First-principles data

Compound; Symmetry; System; Theory; Adsorption energy of H2O calculated with the r²SCAN functional [eV]; Adsorption energy of NH3 calculated with the r²SCAN functional [eV]; Adsorption energy of H2O relative to that of NH3 at the r²SCAN level [eV]
TaW; Fd-3m; (1 1 0)-oriented surface; DFT-r2SCAN; -0.78; -1.12; 0.345